Calculations on the Si impurity in the coherent twin boundary (Σ3 [1-10](111) symmetric tilt) of FCC Cu (areal solute density 1.51 atoms/nm²) with RPBE (remark: the same calculation in r2SCAN missed its lab check; the solute's site lies off the boundary plane) yield a segregation energy from its most stable site in bulk Cu (negative if bound) (most stable site) of -0.01 eV.